## wurtzite GaN (space group P63mc), Ge on Ga's site next to Mn on Ga's site, charge 0, spin 5/2, about C1 symmetry, nucleus: Ga with 4 N at 1.89 to 2.01 Å, 3.18 Å from the atom with the most spin
PBEsol on HSE06 geometries results
⁶⁹Ga quadrupole coupling constant: 18.3 MHz
Voronoi spin population of the atom: 0.016 electrons